Calculated properties

When tantalum nitride in P-6m2, No. 187 (WC-type crystal, [2-1-10] tensile test, cell otherwise free to relax) is calculated with r2SCAN, the volume strain ε_V in tension at ε = 1% is 0.6 %, the volume strain ε_V in tension at ε = 2.5% is 1.5 %, the volume strain ε_V in tension at ε = 5% is 3.0 %, the volume strain ε_V in tension at ε = 7.5% is 4.5 %, the volume strain ε_V in tension at ε = 10% is 6.0 % and the volume strain ε_V in tension at ε = 12.5% is 7.5 %. We ran r2SCAN on ordered Ga-for-Si substitution (1 per 16 Si sites) in silicon in Fd-3m, No. 227 (charge-neutral Si15Ga cell with F-43m symmetry, under [111] uniaxial tensile stress, remaining stresses zero) and found that its volume strain ε_V in tension at ε = 1% is 0.5 %, its volume strain ε_V in tension at ε = 2.5% is 1.3 %, its volume strain ε_V in tension at ε = 5% is 2.7 %, its volume strain ε_V in tension at ε = 7.5% is 4.3 %, its volume strain ε_V in tension at ε = 10% is 6.2 % and its volume strain ε_V in tension at ε = 12.5% is 8.2 %. When MoSi2 in I4/mmm (C11b structure, in compression along [001], other stresses relaxed) is calculated with r2SCAN, the relative volume change at 0.8% compressive strain is -0.5 %, the relative volume change at 2% compressive strain is -1.3 %, the relative volume change at 4% compressive strain is -2.6 %, the relative volume change at 6% compressive strain is -3.9 %, the relative volume change at 8% compressive strain is -5.1 % and the relative volume change at 10% compressive strain is -6.1 %. We ran r2SCAN on InP in F-43m (in hydrostatic tension) and found that its relative volume change at 12% mean linear strain is 40.5 %, its relative volume change at 14% mean linear strain is 48.2 %, its relative volume change at 16% mean linear strain is 56.1 % and its relative volume change at 18% mean linear strain is 64.3 %. When silicon carbide in P6_3mc, No. 186 (polytype 4H, shear plane (11-20), shear direction [0001], other σ_ij = 0) is calculated with r2SCAN, the relative volume change at 1.4% shear strain is 0.0 %, the relative volume change at 3.5% shear strain is 0.0 %, the relative volume change at 7% shear strain is 0.0 %, the relative volume change at 10.5% shear strain is -0.1 %, the relative volume change at 14% shear strain is -0.1 % and the relative volume change at 17.5% shear strain is -0.2 %. We ran r2SCAN on germanium in Fd-3m, No. 227 (pulled along [111] under a steady isostatic pressure of 4 GPa, otherwise free to deform, stress and strain zeroed after pressurization) and found that its volume strain ε_V in tension at ε = 15% is 11.0 %, its volume strain ε_V in tension at ε = 17.5% is 12.5 %, its volume strain ε_V in tension at ε = 20% is 14.1 %, its volume strain ε_V in tension at ε = 22.5% is 15.5 % and its volume strain ε_V in tension at ε = 25% is 16.9 %. When aluminum nitride in P6_3mc, No. 186 (WZ, isotropic in-plane tensile strain in (0001), out-of-plane σ_zz = 0) is calculated with r2SCAN, the change in volume when biaxially strained by 0.8% is 1.2 %, the change in volume when biaxially strained by 2% is 2.9 %, the change in volume when biaxially strained by 4% is 5.5 %, the change in volume when biaxially strained by 5% is 6.6 %, the change in volume when biaxially strained by 6% is 7.8 % and the change in volume when biaxially strained by 7% is 8.3 %. When tungsten disilicide in I4/mmm, No. 139 (C11b phase, under uniaxial tensile stress along [101]) is calculated with r2SCAN (remark: past the first instability in r2SCAN), the volume strain ε_V in tension at ε = 12.5% is 8.7 %, the volume strain ε_V in tension at ε = 15% is 10.3 % and the volume strain ε_V in tension at ε = 17.5% is 11.9 %. When ruthenium aluminide in Pm-3m, No. 221 (biaxial tension, ε_xx = ε_yy, σ_zz = 0, z ⊥ (100)) is calculated with r2SCAN (remark: run without spin, though a magnetic state lies lower at the highest stress; past the first instability in r2SCAN), the change in volume when biaxially strained by 12% is 16.1 %, the change in volume when biaxially strained by 14% is 19.0 %, the change in volume when biaxially strained by 16% is 21.7 % and the change in volume when biaxially strained by 18% is 23.8 %.